DFT results

RPBE//r²SCAN+rVV10 predicts that the etch step (*O)SiF3 + HF(g) + H2O(g) → *OH + H2O(g) + SiF4(g) (HF breaking the last Si-O back bond, with H2O as the proton's relay; once the site has reacted with 2 HF) on amorphous SiO2 with 4.1 OH per nm² (at a site where one Si atom starts bonded to F at 1.57, F at 1.57, F at 1.57, O at 1.59 Å, 1.45 nm² cell) (remark: r2SCAN+rVV10 missed its lab check on barriers; one patch of a glass that a learned potential made; one site of one small amorphous model; the surface is metastable, as it has a lower form) has an intrinsic barrier from the adsorbed state of 0.64 eV, an ETS relative to the separated reactants of -0.23 eV, an activation energy of the reverse reaction, measured from an intermediate of -0.07 eV and an overall barrier including desorption (largest rise from any state to a later one) of 0.86 eV.
r²SCAN+rVV10 gives the etch step (*Si)SiI3 + H2O(g) → *SiH + SiI3(OH)(g) (H2O breaking the last Si-Si back bond) on H-terminated Si(111) (one H per surface Si atom) (simulation cell of 1.15 nm²) (remark: this method missed its lab check on barriers; a lower path may exist) a ΔE‡ relative to the adsorbed reactants of 1.84 eV, an ETS (relative to separated reactants) of 1.60 eV, an Ea,rev (from adsorbed products) of 2.55 eV and an overall energy barrier (largest increase from any state to a subsequent one, including desorption) of 1.84 eV.